Calculated properties

Crystal	Symmetry	Case	Method	Remark	Result
alpha-Al2O3	R-3c, rhombohedral	As substituting for Al, charge -1, spin 1/2, about C3 symmetry, nucleus: Al with 6 O at 1.79 to 1.99 Å, 3.94 Å from the atom with the most spin, mean of 3 alike	HSE	the isotropic part lacks core polarization	principal ²⁷Al hyperfine value (smallest in size) 1.24 MHz; principal ²⁷Al hyperfine value (middle in size) 1.64 MHz; principal ²⁷Al hyperfine value (largest in size) 2.61 MHz
imidazole adsorbed on amorphous SiO2 with 2.1 OSiMe3 and 2.1 OH per nm²	-	coverage 0.69 per nm², intact	ωB97M-V//r2SCAN+rVV10	not checked against measurements; distant slab atoms move, so it may depend on the cell's size; one small patch, and a learned potential made the glass; the surface is metastable, as it has a lower form	adsorption energy (negative if bound) -0.87 eV
InGaZnO4 (amorphous, quench rate = 3 K/ps)	-	Zn atom (bonded to 4 O; 2.57 Å from the defect) at interstitial H (charge -1; as a hydroxyl; nearest metals Ga at 2.4 Å, In at 2.5 Å, Zn at 2.6 Å, In at 2.6 Å and Ga at 3.5 Å)	r²SCAN	not checked against measurements; a learned potential made the glass; metals trap two of the electrons, and in HSE06 such forms are almost never as stable as charge +1; includes a lasting rearrangement of the glass; without the cell's charged background, about 0.2 eV higher per unit of positive charge; with the core hole its sign may differ	initial-state Zn 1s binding-energy shift (relative to its element's mean in the defect-free film) 0.04 eV; initial-state Zn 1s binding-energy shift (relative to the same atom without the defect) 0.21 eV
otherwise H-covered Si0.5Ge0.5(001)-2×1	-	reaction Ge2H6(g) → GeH3* + GeH3* (dissociative adsorption) at the two atoms of one dimer (bare Si and bare Si), 2.46 nm² cell	rev-vdW-DF2//r2SCAN+rVV10	r2SCAN+rVV10 missed its lab check on barriers; a lower path may exist; one random arrangement of the alloy	activation barrier (from the adsorbed state) 0.60 eV; transition-state energy (relative to the separated reactants) 0.10 eV; reverse barrier 2.48 eV; overall barrier (largest rise from any state to a later one) 0.60 eV
HfCl4 adsorbed on Si-terminated HfSi(210) (axes b < c < a)	-	-	rev-vdW-DF2	this method missed its lab check on binding energies	harmonic free energy of adsorption at 10 Pa (200 °C) -1.31 eV; harmonic free energy of adsorption at 10 Pa (300 °C) -1.04 eV; harmonic free energy of adsorption at 10 Pa (400 °C) -0.77 eV
aq. reaction producing SiF2(SiH3)2 + SiH4 from HF + SiF(SiH3)3	-	undissociated molecules at 1 mol/L in pure water, no explicit solvent	LC-ωPBE-D3(BJ)/SMD//B3LYP-D4	checked against only a few measurements; the continuum hydrates HF too weakly	Gibbs energy of reaction at 25 °C -113.7 kJ/mol
fcc Cu(111) / 3 atomic planes of Ta-terminated WC-type TaN(0001) / fcc Cu(111) junction	-	listed from the bottom up, matched at 4:3:4 surface cells, strained by up to 0.4%, each crystal's close-packed rows turned from the last one's by 30° then 30°, the two leads twinned	GGA-PBEsol	the same calculation in r2SCAN missed its lab check; an idealized interface	work of adhesion (between the TaN and the upper Cu) 4.09 J/m²
isolated H⁰–Hf⁰ atom pair	-	lowest electronic state found, relative to the separate atoms	scalar-relativistic PBE0	not checked against measurements; lacks spin-orbit coupling, which matters here	interaction energy (1 Å apart) 8.764 eV; interaction energy (1.1 Å apart) 4.651 eV; interaction energy (1.2 Å apart) 1.904 eV; interaction energy (1.3 Å apart) 0.066 eV; interaction energy (1.4 Å apart) -1.143 eV
Cu	Fm-3m, cubic	single vacancy	RPBE + transition-state theory with r2SCAN vibrations	the same calculation in r2SCAN missed its lab check on diffusion in compounds, but not in pure metals	log10 of the defect's own diffusion coefficient in cm²/s at 300 °C -7.8
SiC	P6_3mc, hexagonal	copper replacing silicon at the carbon-core 30° Shockley partial basal dislocation, 4H polytype, Burgers vector 1/3⟨1-100⟩, line along ⟨11-20⟩, glide plane (0001), core structure: glide set, with its core atoms paired along the line, one defect per 12.3 Å of line	HSE06 on r2SCAN geometries	the same calculation in r2SCAN missed its lab check in Si	binding energy to the dislocation (positive if they attract, Fermi level 0.46 eV above the valence band) 1.73 eV; binding energy to the dislocation (positive if they attract, Fermi level 2.39 eV above the valence band) 1.34 eV
conversion of the ring species cyclo[CH(CH2CH3)CH2CH2CH2CH2]* to cyclo[C(CH2CH3)CH2CH2CH2CH2]* with release of H* onto Mo(110)	-	-	optB88-vdW//rev-vdW-DF2	the same calculation in rev-vdW-DF2 missed its lab check	activation barrier from the adsorbed reactant 0.93 eV; energy of the transition state relative to the gas-phase reactant 0.06 eV
surface reaction NH3_ads → NH2_ads + H_ads on CoSi(100), Co/Si termination	-	-	RPBE//rev-vdW-DF2	-	activation barrier from the adsorbed reactant 1.32 eV; energy of the transition state relative to the gas-phase reactant 0.54 eV
GaN	P6_3mc, hexagonal	shear displacement of 1/3[1-100] across the (0001) slip plane, in the glide set, with 10×10²⁰ free electrons per cm³	LDA on r2SCAN geometries	not checked against measurements	unstable stacking fault energy (relaxed only along the normal) 1916 mJ/m²; fault energy after the whole slip (relaxed only along the normal) 23.7 mJ/m²
o-Hf0.5Zr0.5O2(100)/a-SiO2 heterostructure	-	O atom (bonded to 2 Zr at 2.04 to 2.08 Å and 1 Hf at 2.15 Å; 1.9 Å into the orthorhombic Hf0.5Zr0.5O2 from the interface) in a stack	HSE	one small model of the interface; the alloy is an ordered stand-in	intrinsic-atomic-orbital (IAO) charge of O (ground state) -0.77 e
anatase TiO2	I41/amd	Mg on Ti's site, charge -1, spin 1/2, about C2v symmetry, nucleus: Mg with 6 O at 2.01 to 2.18 Å, part of the defect, 2.18 Å from the atom with the most spin	PBEsol on HSE06 geometries	this charge is never the stable one	quadrupole coupling eQVzz/h of ²⁵Mg 3.87 MHz; net spin on the atom (in its Voronoi cell) -0.001 electrons
gas-phase electron-impact dissociative ionization e + BCl2(NSi2H6) → BCl(NSi2H6)⁺ + Cl + 2e	-	-	ωB97M-V//ωB97X-D3(BJ)	not checked against measurements	thermochemical threshold energy at 0 K 11.29 eV